First-principles data

At the DFT-HSE06 level, substitutional Sc on the Zr site next to substitutional C on the O site in monoclinic ZrO₂ [P2₁/c] (charge +1, spin 1, on the O site with 3 Zr at a mean 2.09 Å, about C1 symmetry, nucleus: Zr with 6 O at 2.10 to 2.23 Å and 1 C at 2.37 Å, 2.37 Å from the atom with the most spin) (remark: the isotropic part is numerically unsure by about 3 MHz; the isotropic part lacks core polarization) shows a ⁹¹Zr Fermi contact term A_iso of -35.8 MHz.
At the DD-PBE0 on HSE06 geometries level, substitutional Ta on the Hf site next to substitutional Ga on the Hf site in ordered Hf₀.₅Zr₀.₅O₂ [Pc] (polar orthorhombic phase, Hf and Zr in alternate (001) planes, charge -1, spin 1/2, about C1 symmetry, nucleus: Zr with 7 O at 2.08 to 2.29 Å, 3.39 Å from the atom with the most spin) (remark: hardly checked against measurements for such a metal; the isotropic part is numerically unsure by about 3 MHz; the isotropic part lacks core polarization) shows a ⁹¹Zr Fermi contact term A_iso of -6.05 MHz.